Simulation summary

formula & symmetry & case & theory & result \\
\hline
Cd2SrRb2S4 & C2/m, No. 12 & +2% biaxial strain in the (001) plane & r²SCAN & maximum distance from Rb to its first-shell neighbors 4.352 Å; out-of-plane strain ε⊥ for the (001) orientation -1.039 % \\
Hg3K3Rb3Te2Se & Imm2, No. 44 & - & r²SCAN & maximum distance from Rb to its first-shell neighbors 4.481 Å \\
InSnRbBr4Cl2 & C2, No. 5 & -0.8% biaxial strain in the (001) plane & r²SCAN & maximum distance from Rb to its first-shell neighbors 3.494 Å; out-of-plane strain ε⊥ for the (001) orientation 1.265 % \\
RbTlPdF3Br & Pm & -1% biaxial strain in the (001) plane & r²SCAN & maximum distance from Rb to its first-shell neighbors 2.923 Å; out-of-plane strain ε⊥ for the (001) orientation 0.736 % \\
RbKZnSn & P21/m & +1.2% biaxial strain in the (001) plane & HSE & maximum distance from Rb to its first-shell neighbors 4.683 Å; out-of-plane strain ε⊥ for the (001) orientation -1.391 % \\
Cu2RbCs3P2 & Pm, No. 6 & -3.6% biaxial strain in the (100) plane & r²SCAN & maximum distance from Rb to its first-shell neighbors 4.169 Å \\
KRbSb2S4 & C2, No. 5 & +0.8% biaxial strain in the (001) plane & HSE & maximum distance from Rb to its first-shell neighbors 3.383 Å; out-of-plane strain ε⊥ for the (001) orientation -0.302 % \\
InLi2RbBr5Cl & P1, No. 1 & at 4 GPa & r²SCAN & maximum distance from Rb to its first-shell neighbors 3.240 Å; ΔV/V0 -17.06 % \\
RbCsSbF5 & Amm2, No. 38 & -1.6% biaxial strain in the (100) plane & r²SCAN & maximum distance from Rb to its first-shell neighbors 3.535 Å; out-of-plane strain ε⊥ for the (100) orientation 1.388 % \\
CuRb3I2 & Immm, No. 71 & +1.5% biaxial strain in the (001) plane & HSE & maximum distance from Rb to its first-shell neighbors 3.759 Å; out-of-plane strain ε⊥ for the (001) orientation -1.156 % \\
MgNaRbO2 & C2/c, No. 15 & +1.5% biaxial strain in the (001) plane & r²SCAN & maximum distance from Rb to its first-shell neighbors 3.256 Å; out-of-plane strain ε⊥ for the (001) orientation -1.037 % \\
Cd4K2RbCsAs4 & C2/m, No. 12 & +2.4% uniaxial strain along [001] & r²SCAN & maximum distance from Rb to its first-shell neighbors 3.923 Å; average transverse strain -0.617 % \\
InRb2CsBr4 & P2/m, No. 10 & +3.6% uniaxial strain along [010] & r²SCAN & maximum distance from Rb to its first-shell neighbors 3.543 Å; average transverse strain -1.363 % \\